Calculations on Lu<sub>3</sub>SCl<sub>7</sub> in P3m1, No. 156 with the Bethe-Salpeter equation (on r2SCAN's bands) yield a total oscillator strength per unit volume of the lowest-energy bright exciton of 0.67 per nm³, a ΔE<sub>ST</sub> of 173.0 meV, a polarization-maximized oscillator strength of the lowest bright excitonic transition of 1.0 per nm³, a BSE binding energy of the lowest singlet exciton of 1.328 eV and an E(first bright exciton) − E(S<sub>1</sub>) of 474 meV.
With the Bethe-Salpeter equation (on r2SCAN's bands), we obtain for SrO2 in I4/mmm a total oscillator strength per unit volume of the lowest-energy bright exciton of 0.12 per nm³, a ΔE<sub>ST</sub> of 1106.9 meV, a BSE binding energy of the lowest singlet exciton of 1.812 eV and an E(first bright exciton) − E(S<sub>1</sub>) of 0.000 meV.
Calculations on Hf(SO4)2·4H2O in Fddd with the Bethe-Salpeter equation (on r2SCAN's bands) yield a total oscillator strength per unit volume of the lowest-energy bright exciton of 0.18 per nm³, a ΔE<sub>ST</sub> of 122.2 meV, a polarization-maximized oscillator strength of the lowest bright excitonic transition of 0.5 per nm³, a BSE binding energy of the lowest singlet exciton of 1.613 eV, an E(first bright exciton) − E(S<sub>1</sub>) of 337 meV and an energy of the first non-dark singlet exciton relative to the lowest singlet of 0.000 meV.
Calculations on ordered K<sub>0.5</sub>Li<sub>0.5</sub>Br in Cmcm, No. 63 with the Bethe-Salpeter equation (on r2SCAN's bands) yield a total oscillator strength per unit volume of the lowest-energy bright exciton of 2.65 per nm³, a ΔE<sub>ST</sub> of 173.2 meV, a polarization-maximized oscillator strength of the lowest bright excitonic transition of 8.0 per nm³, a BSE binding energy of the lowest singlet exciton of 0.885 eV, an E(first bright exciton) − E(S<sub>1</sub>) of 0.000 meV and an energy of the first non-dark singlet exciton relative to the lowest singlet of 0.000 meV.